First-principles data

PBEsol run on HfTiO4 (P21/m), (010) surface, 7.7 Å film finished: EA = 3.6 eV